Crystal & Space group & System & Functional & Formation energy [eV per atom] \\
\hline
Ta$_{7}$P & Cmcm, #63 & without spin polarization & r2SCAN+rVV10 & -0.34 \\